Q: What does PBEsol give for In-doped wurtzite Al₀.₆₇Sc₀.₃₃N with In on 8.33% of cation sites (zero stress, one Al₂₈Sc₁₆In₄N₄₈ special quasirandom structure (SQS))?
A: The √(C33^D/ρ) is 7.97 km/s.

Q: What does r2SCAN give for w-Al₀.₇₅Sc₀.₂₅N:(Hf,C) with Hf substituting 8.33% of cations and C substituting 8.33% of anions (zero stress, one Al₃₂Sc₁₂Hf₄C₄N₄₄ special quasirandom structure (SQS))?
A: The √(C33^D/ρ) is 8.16 km/s.

Task: estimate the HSE06 result for (Ca, Ti)-codoped w-GaN with Ca on 12.5% and Ti on 12.5% of cation sites (zero stress, one Ga₃₆Ca₆Ti₆N₄₈ special quasirandom structure (SQS)) (remark: not checked against measurements).
Answer: √(C33^D/ρ) 7.36 km/s

Task: estimate the r2SCAN+rVV10 result for w-AlN:(Ti,C) with Ti substituting 4.17% of cations and C substituting 4.17% of anions (zero stress, one Al₄₆Ti₂C₂N₄₆ special quasirandom structure (SQS)).
Answer: √(C33^D/ρ) 10.86 km/s

Q: What does HSE06 give for (Mg, Si)-codoped w-Al₀.₆₇Sc₀.₃₃N with Mg on 4.17% and Si on 4.17% of cation sites (zero stress, one Al₂₈Sc₁₆Si₂Mg₂N₄₈ special quasirandom structure (SQS))?
A: The √(C33^D/ρ) is 8.76 km/s.

Task: estimate the r2SCAN result for wurtzite Al0.75Sc0.25N with La on 4.17% of the cation sites (stress-free, one quasi-random Al34Sc12La2N48 cell).
Answer: √(C33^D/ρ) 8.96 km/s

Q: What does HSE06 give for (Be, Si)-codoped w-GaN with Be on 8.33% and Si on 8.33% of cation sites (zero stress, one Ga₄₀Be₄Si₄N₄₈ special quasirandom structure (SQS)) (remark: not checked against measurements)?
A: The √(C33^D/ρ) is 8.37 km/s.

Q: What does LDA give for wurtzite AlN with 16.7% Sc on the cation sublattice, the Sc atoms filling neighboring basal planes in turn (relaxed lattice, Al₄₀Sc₈N₄₈ simulation cell)?
A: The √(C33^D/ρ) is 9.93 km/s.

Q: What does r2SCAN+rVV10 give for (Ca, Ge)-codoped w-AlN with Ca on 25% and Ge on 25% of cation sites (zero stress, one Al₂₄Ca₁₂Ge₁₂N₄₈ special quasirandom structure (SQS))?
A: The √(C33^D/ρ) is 8.40 km/s.

Q: What does r2SCAN give for wurtzite AlN with B on 12.5% of the cation sites and Y on 12.5% of the cation sites (stress-free, one quasi-random Al36B6Y6N48 cell)?
A: The √(C33^D/ρ) is 9.25 km/s.

Q: What does PBEsol give for Lu-doped wurtzite AlN with Lu on 33.3% of cation sites ((0001) film, +2% epitaxial strain, one Al₃₂Lu₁₆N₄₈ SQS supercell) (remark: not checked against measurements)?
A: The √(C33^D/ρ) is 6.27 km/s.

Task: estimate the r2SCAN result for (Ca, Ti)-codoped w-AlN with Ca on 8.33% and Ti on 8.33% of cation sites ((0001) film, +3% epitaxial strain, one Al₄₀Ca₄Ti₄N₄₈ SQS supercell) (remark: not checked against measurements).
Answer: √(C33^D/ρ) 9.30 km/s

Task: estimate the r2SCAN result for wurtzite GaN doped with 25% Sc on the cation sites, with the dopants aligned in continuous columns along the c axis (relaxed lattice, Ga₃₆Sc₁₂N₄₈ simulation cell) (remark: not checked against measurements).
Answer: √(C33^D/ρ) 7.51 km/s

Task: estimate the r2SCAN result for wurtzite GaN with Mg on 8.33% of the cation sites and Zr on 8.33% of the cation sites ((0001) film at 0% biaxial strain, one quasi-random Ga40Mg4Zr4N48 cell) (remark: not checked against measurements).
Answer: √(C33^D/ρ) 7.60 km/s

Q: What does LDA give for Gd-doped wurtzite Al₀.₇₅Sc₀.₂₅N with Gd on 8.33% of cation sites (zero stress, one Al₃₂Sc₁₂Gd₄N₄₈ special quasirandom structure (SQS))?
A: The √(C33^D/ρ) is 8.09 km/s.

Task: estimate the r2SCAN+rVV10 result for La-doped wurtzite AlN with La on 8.33% of cation sites ((0001) film, +1% epitaxial strain, one Al₄₄La₄N₄₈ SQS supercell) (remark: not checked against measurements).
Answer: √(C33^D/ρ) 9.63 km/s

Q: What does r2SCAN+rVV10 give for Sc-doped wurtzite AlN with Sc on 50% of cation sites ((0001) film, -2% epitaxial strain, one Al₂₄Sc₂₄N₄₈ SQS supercell) (remark: not checked against measurements)?
A: The √(C33^D/ρ) is 8.07 km/s.

Q: What does r2SCAN+rVV10 give for (Ca, Ti)-codoped w-Al₀.₆₇Sc₀.₃₃N with Ca on 2.08% and Ti on 2.08% of cation sites (zero stress, one Al₃₀Sc₁₆TiCaN₄₈ special quasirandom structure (SQS))?
A: The √(C33^D/ρ) is 8.65 km/s.

Task: estimate the HSE06 result for (Mg, Mo)-codoped w-GaN with Mg on 6.25% and Mo on 2.08% of cation sites (zero stress, one Ga₄₄Mg₃MoN₄₈ special quasirandom structure (SQS)) (remark: not checked against measurements).
Answer: √(C33^D/ρ) 7.91 km/s

Task: estimate the PBEsol result for (Ga, Y)-codoped w-AlN with Ga on 16.7% and Y on 16.7% of cation sites (zero stress, one Al₃₂Ga₈Y₈N₄₈ special quasirandom structure (SQS)).
Answer: √(C33^D/ρ) 8.47 km/s

Q: What does r2SCAN+rVV10 give for wurtzite-structure Al₀.₇₅Sc₀.₂₅N with 6.25% cation-site occupancy by zirconium and 2.08% charge-compensating metal-site vacancies (zero stress, one Al₃₂Sc₁₂Zr₃N₄₈ special quasirandom structure (SQS))?
A: The √(C33^D/ρ) is 8.79 km/s.

Task: estimate the r2SCAN+rVV10 result for Be-doped wurtzite ZnO with Be on 25% of cation sites ((0001) film, 0% epitaxial strain, one Zn₃₆Be₁₂O₄₈ SQS supercell) (remark: not checked against measurements).
Answer: √(C33^D/ρ) 7.01 km/s

Task: estimate the r2SCAN+rVV10 result for wurtzite-structure ZnO with 8.33% cation-site occupancy by aluminum and 4.17% charge-compensating metal-site vacancies (zero stress, one Zn₄₂Al₄O₄₈ special quasirandom structure (SQS)) (remark: not checked against measurements).
Answer: √(C33^D/ρ) 6.37 km/s

Task: estimate the HSE06 result for wurtzite ZnO with Li on 16.7% of the cation sites and Sc on 16.7% of the cation sites (stress-free, one quasi-random Zn32Li8Sc8O48 cell) (remark: not checked against measurements).
Answer: √(C33^D/ρ) 5.67 km/s

Task: estimate the PBEsol result for B-doped wurtzite GaN with B on 6.25% of cation sites (zero stress, one Ga₄₅B₃N₄₈ special quasirandom structure (SQS)) (remark: not checked against measurements).
Answer: √(C33^D/ρ) 8.13 km/s

Q: What does r2SCAN+rVV10 give for Sc-doped wurtzite GaN with Sc on 4.17% of cation sites (zero stress, one Ga₄₆Sc₂N₄₈ special quasirandom structure (SQS)) (remark: not checked against measurements)?
A: The √(C33^D/ρ) is 8.03 km/s.

Task: estimate the HSE06 result for Y-doped wurtzite Al₀.₇₅Sc₀.₂₅N with Y on 2.08% of cation sites (zero stress, one Al₃₅Sc₁₂YN₄₈ special quasirandom structure (SQS)).
Answer: √(C33^D/ρ) 9.22 km/s

Q: What does r2SCAN give for Nd-doped wurtzite GaN with Nd on 8.33% of cation sites (zero stress, one Ga₄₄Nd₄N₄₈ special quasirandom structure (SQS)) (remark: not checked against measurements)?
A: The √(C33^D/ρ) is 7.40 km/s.

Q: What does r2SCAN give for Fe-doped wurtzite AlN with Fe on 16.7% of cation sites (zero stress, one Al₄₀Fe₈N₄₈ special quasirandom structure (SQS)) (remark: an electronic state is unsure)?
A: The √(C33^D/ρ) is 10.24 km/s.

Task: estimate the HSE06 result for wurtzite AlN with Mg on 25% of the cation sites and Si on 25% of the cation sites (stress-free, one quasi-random Al24Mg12Si12N48 cell).
Answer: √(C33^D/ρ) 10.62 km/s

Q: What does r2SCAN+rVV10 give for wurtzite AlN with Li on 8.33% of the cation sites and Hf on 16.7% of the cation sites (stress-free, one quasi-random Al36Hf8Li4N48 cell)?
A: The √(C33^D/ρ) is 7.73 km/s.

Q: What does r2SCAN give for w-Al₀.₇₅Sc₀.₂₅N:(Ti,C) with Ti substituting 8.33% of cations and C substituting 8.33% of anions (zero stress, one Al₃₂Sc₁₂Ti₄C₄N₄₄ special quasirandom structure (SQS))?
A: The √(C33^D/ρ) is 8.92 km/s.